- Si2N2O (space group Cmc21), Co on Si's site, charge -2, spin 3/2, about C1 symmetry, nucleus: O with 1 Si at 1.56 Å and 1 Co at 1.87 Å, 1.87 Å from the atom with the most spin: r2SCAN on HSE06 geometries quadrupole coupling eQVzz/h of ¹⁷O -2.31 MHz, net spin on the atom (in its Voronoi cell) 0.094 electrons
- In-Ga-O in the amorphous phase (In:Ga at. ratio 1:1), O atom (neighbours In at 2.02 Å (which has 5 O), In at 2.08 Å (6 O), In at 2.09 Å (5 O)), pristine, quenched model 6: LAK ΔSCF on r2SCAN geometries (remark: not checked against measurements; a learned potential made the glass) core-level O 1s binding-energy shift (relative to its element's mean in the defect-free film) 0.03 eV
- In-Ga-O in the amorphous phase (In:Ga at. ratio 1:2), H atom (neighbours In at 1.87 Å (which has 5 O), In at 1.96 Å (6 O); nearest O at 2.39 and 2.44 Å) at an O vacancy with one H 2.5 Å away (charge 0; as H on metal; the missing O was bonded to 1 In and 3 Ga; the metals nearest to the vacant site are Ga at 1.8 Å, Ga at 2.0 Å, Ga at 2.3 Å, In at 2.6 Å and Ga at 3.2 Å): HSE06 on r2SCAN geometries (remark: not checked against measurements; a learned potential made the glass; this form is never the stable one in HSE06) isotropic ¹H hyperfine coupling 41.9 MHz, principal ¹H hyperfine value (smallest in size) 39.0 MHz, principal ¹H hyperfine value (middle in size) 39.5 MHz, principal ¹H hyperfine value (largest in size) 47.2 MHz
- gaseous Ru(NH2)(CO)2, name: amidodicarbonylruthenium: ωB97M-V//ωB97X-D3(BJ) (remark: not checked against measurements) adiabatic electron affinity 1.85 eV
- the reaction Co(acac)3* → Co(CH3C(O)CHC(CH2)O)(acac)2* + H* on Co/Si-terminated CoSi(100) precovered with 3.8 I per nm², 1.56 nm² cell, acac: acetylacetonate: RPBE//rev-vdW-DF2 (remark: the search may have missed a lower arrangement of the layer) energy of the transition state less that on the clean surface, both relative to the gas 1.95 eV
- a 5-atom Sb cluster on bare Ge(100), with buckled dimers (p(2×2)), lowest form found, unreacted with the surface: rev-vdW-DF2 (remark: the same calculation in r2SCAN+rVV10 missed its lab check; may include a change of the surface itself) binding energy per atom against free atoms (positive if bound) 3.11 eV, energy to split into adsorbed clusters of 3 and 2 atoms 0.11 eV
- alpha-cristobalite SiO$_2$ (101) surface carrying 4.9 × 10¹⁴ single silanols/cm², band of the rock of CH3 bonded to C (mixed with the rock of CH3 bonded to N; the highest in wavenumber of 3 such; 4 modes per cell) at the reacting site after the step O-H* + Hf(NEtMe)4 → O-Hf(NEtMe)3* + HNEtMe, cell covering 1.6 square nanometres: r2SCAN+rVV10 (remark: such values missed their lab check in r2SCAN+rVV10; the product may have lower forms) harmonic wavenumber (intensity-weighted mean) 1081 cm-1
- perovskite-phase SrZrO$_3$ with Ge occupying 1 of the Zr sites in 8 formula units, sp. gr. P$\bar{1}$, zero applied stress, pseudo-cubic basis with c ≥ b ≥ a: DFT-PBEsol (remark: the same calculation in PBEsol on the r2SCAN+rVV10 structure missed its lab check) optical permittivity along a 4.64, optical permittivity along b 4.65, optical permittivity along c 4.66
- tetragonal (P42/nmc) phase of Hf$_{0.5}$Zr$_{0.5}$O$_2$ with cation-site Sc on 3.12% of cation sites and anion-site H on 1.56% of anion sites, relaxed lattice parameters and positions (zero stress), one Zr$_{16}$Hf$_{15}$ScO$_{63}$H SQS, no configurational averaging: DFT-PBEsol (remark: the same calculation in r2SCAN+rVV10 missed its lab check; functionals disagree widely) mean static permittivity (at fixed strain) 60.7, lowest principal static permittivity (at fixed strain) 19.2, middle principal static permittivity (at fixed strain) 80.8, highest principal static permittivity (at fixed strain) 82.2
- reaction Hf(CH3)2Cp2(g) + 2 SiH2Cl2(g) → HfSi(s) + 2 CpH(g) + SiHCl3(g) + 1/2 C2H4(g) + CH4(g) + HCl(g): rev-vdW-DF2 (remark: this method missed its lab check, putting depositions too far uphill) electronic reaction energy 1.17 eV, reaction free energy with each gas at 1 bar (200 °C) -0.36 eV, reaction free energy with each gas at 1 bar (300 °C) -0.69 eV, reaction free energy with each gas at 1 bar (400 °C) -1.00 eV
- the reaction CNC(CH3)NC* → CNC(CH2)NC* + H* on Ni(111): harmonic transition-state theory on RPBE//rev-vdW-DF2 log10 of the forward rate constant in s⁻¹ (200 °C) -7.8, log10 of the forward rate constant in s⁻¹ (300 °C) -4.3, log10 of the forward rate constant in s⁻¹ (400 °C) -1.7, log10 of the backward rate constant in s⁻¹ (300 °C, per site at unit coverages) 1.6
- rutile TiO$_2$, point defect Pt$_{\mathrm{Ti}}$, charge +1, spin 1/2, about C1 symmetry, nucleus: O with 1 Pt at 1.90 Å and 2 Ti at 2.12 to 2.15 Å, with the most spin: DFT-HSE06 net p spin on the atom (in its PAW sphere) 0.447 electrons
- a single Cu adatom on Al(111) with Ag in a quarter of its top layer: transition-state theory on r2SCAN+rVV10 (remark: not checked against measurements; the added element's arrangement is assumed) rate per path of hopping in the easiest direction (25 °C) 6.4e+07 s⁻¹, rate per path of hopping in the easiest direction (100 °C) 5.5e+08 s⁻¹, rate per path of hopping in the easiest direction (250 °C) 6.3e+09 s⁻¹, rate per path of hopping in the easiest direction (400 °C) 2.4e+10 s⁻¹
- reaction AlH(Me-amd)* → AlH* + Me-amd* on Al-terminated NiAl(100), Me-amd: N,N'-dimethylacetamidinate: r2SCAN+rVV10//rev-vdW-DF2 (remark: the same calculation in rev-vdW-DF2 missed its lab check) activation barrier from the adsorbed reactant 0.72 eV
- reaction Al(CH3)2Cl* → Al(CH3)Cl* + CH3* on Al-terminated γ-TiAl(110) precovered with 8.8 CH3 per nm², 1.37 nm² of surface per periodic cell: harmonic transition-state theory on optB88-vdW//rev-vdW-DF2 (remark: the same calculation in rev-vdW-DF2 missed its lab check on clean surfaces' barriers; the layer has a lower arrangement that the search missed; the barrier may be too high, as the path starts above the reactants' lowest state; the saddle has no imaginary mode on a rigid slab; the surface itself rearranges; counts from the reactant's rearranged layer; the top may be too high, as its layer is in a higher form than the reactant's; the search may have missed a lower arrangement of the layer; may include a further rebuilding of the surface; the layer is metastable; any barrier to entering the layer is left out; DFT didn't follow the whole path; may be too fast, as any rise to the separated fragments isn't counted) log10 of the reaction probability per collision from the gas (300 °C, if the layer doesn't block it) -9.0
- threefold-coordinated Ga atom with one dangling bond and three N neighbours, near the interface between SiO$_2$ and the polar faces of Al$_{0.25}$Ga$_{0.75}$N, 0.6 Å into the Al0.25Ga0.75N from interface 1, the metal face, (0001), of Al0.25Ga0.75N against SiO2, total charge 0, reaction: among the atoms of Ga-H + HF, a step that breaks Ga-H and F-H and forms Al-F and H-H: DFT-r2SCAN (remark: one path at one site in one model; a more direct path may be much lower; an end point may not be fully relaxed; not checked against measurements) energy of the transition state relative to the neutral passivated site alone and HF in the gas -0.60 eV
- clean rutile SnO$_2$(110) slab, ordered monolayer of the thiol C11H22S (R-SH → RS* + H*, R = undec-10-enyl, H* on a surface anion): r2SCAN+rVV10 on rev-vdW-DF2 geometries (remark: this kind of calculation missed its lab check; sensitive to the slab's thickness) packing density with the lowest energy per molecule (out of 2.33, 3.11 and 4.66) 2.33 molecules/nm²
- Hf atom occupying an Ta site in amorphous Ta$_{75}$Si$_{25}$, averaged over sites: PBEsol on r2SCAN geometries (remark: not checked against measurements; a learned potential made the glass; only 2 sites gave a value; sites were chosen for an easy hop of the host's atom) binding energy to a neighbouring Ta vacancy (positive if they attract) 0.24 eV, barrier to hop into a neighbouring Ta vacancy 0.36 eV, activation energy of the vacancy hop relative to Ta's own (barrier difference less binding) -0.51 eV
- monoclinic HfO$_2$ (space group No. 14), In$_{\mathrm{Hf}}$–Cu$_{\mathrm{i}}$ center, net charge 0 e: DFT-r2SCAN (remark: such values missed their lab check) initial-state O 1s binding-energy shift from the perfect crystal (one atom 1.8 Å from the defect's centre) 0.32 eV, initial-state O 1s binding-energy shift from the perfect crystal (mean over 2 atoms 1.9 Å from the defect's centre) 0.01 eV, initial-state O 1s binding-energy shift from the perfect crystal (one atom 2.4 Å from the defect's centre) -0.31 eV, initial-state O 1s binding-energy shift from the perfect crystal (one atom 2.9 Å from the defect's centre) 0.57 eV, initial-state O 1s binding-energy shift from the perfect crystal (one atom 3.0 Å from the defect's centre, the 3rd highest in value of 3 sorts there) -0.13 eV, initial-state O 1s binding-energy shift from the perfect crystal (one atom 3.0 Å from the defect's centre, the 2nd highest in value of 3 sorts there) 0.05 eV
- zircon-type HfSiO$_4$, Ti$_{\mathrm{Hf}}$–Y$_{\mathrm{Hf}}$ center, charge 0, spin 1/2, about C1 symmetry, nucleus: Si with 4 O at 1.61 to 1.67 Å, 3.22 Å from the atom with the most spin: DFT-HSE06 (remark: the isotropic part lacks core polarization) isotropic ²⁹Si hyperfine coupling a 15.5 MHz, axial ²⁹Si hyperfine coupling b (A∥ = a + 2b) -0.69 MHz
- 4H-SiC, point defect Be$_{\mathrm{Si}}$, 4H polytype, charge -1, spin 1/2, on the hexagonal site of Si, about Cs symmetry, nucleus: C with 4 Si at 1.89 to 1.90 Å, 2.95 Å from the atom with the most spin, mean of 2 alike: DFT-HSE06 principal ¹³C hyperfine value (smallest in size) 7.03 MHz, principal ¹³C hyperfine value (middle in size) 7.27 MHz, principal ¹³C hyperfine value (largest in size) 23.7 MHz, core-polarization part of the isotropic ¹³C hyperfine coupling -5.91 MHz
- bare (001) surface of the monoclinic polymorph of ZrO$_2$, ordered monolayer of C6H6O (R-OH → RO* + H*, R = phenyl, H* on a surface anion), 2.48 molecules/nm², 2 per cell: optB88-vdW on rev-vdW-DF2 geometries (remark: this kind of calculation missed its lab check; such changes were mostly too negative; the surface may rebuild to a lower form) change in work function on coating (the step in the vacuum level, with no band bending) -0.56 eV
- reactant complex (RC) for the ligand-exchange reaction MoOCl$_3$ + Al(C$_2$H$_5$)$_3$ → MoO(C$_2$H$_5$)Cl$_2$ + Al(C$_2$H$_5$)$_2$Cl in the gas phase, total electron spin 1/2: ωB97X-D3(BJ) entropy at 298 K and 1 bar relative to the separated reactants -192.3 J/(mol K), Mo-H distance (additional bond between the two reactants) 2.19 Å, Mo-H Mayer bond order (additional bond between the two reactants) 0.12, O-Al distance (additional bond between the two reactants) 2.11 Å, O-Al Mayer bond order (additional bond between the two reactants) 0.28, total Hirshfeld charge on the first reactant's atoms 0.13 e
- TS for F hopping inward at the stepped Rh(211) face, 5.6 F/nm² (4/cell), weakest-bound adatom, surface ↔ subsurface (≤ 2.15 Å deep), most stable site of each, rest on the surface: rev-vdW-DF2 (remark: the saddle leads to a state with a displaced host atom) vibrational frequency of F in the fixed host (lower of two modes across the path) 348 cm⁻¹, vibrational frequency of F in the fixed host (higher of two modes across the path) 395 cm⁻¹